1. amorphous HfO2 with 6.7 OH per nm², surface Hf atom (bonded to 6 O, and to N of the adsorbate; 3.0 Å below the adsorbate-free surface's top heavy atom) beside the adsorbed product of the step O-Hf(NMe2)3* + H2O → O-Hf(NMe2)2(OH)* + HNMe2 (earlier: Hf(NMe2)4 binds at O-H and loses NMe2 as HNMe2), coverage 0.84 per nm²: HSE06 ΔSCF on r2SCAN+rVV10 geometries (remark: its lab check passed, but had no case like this; one small patch, and a learned potential made the glass; the product may have lower forms; less sure for a transition metal in a compound) Hf 4f7/2 chemical shift referenced to the substrate's own Hf 4f7/2 line 0.50 eV